Simulation summary

Task: estimate the PBEsol result for beta-YF3-type GdF$_3$(010) surface (t$_{film}$ = 3.5 Å).
Answer: magnetization M 1.75 μB per atom

Task: estimate the HSE06 result for IrMnBaAs$_2$(100) surface (space group I$\bar{4}$m2) (t$_{film}$ = 7.9 Å) (remark: not the ground state).
Answer: magnetization M 0.72 μB per atom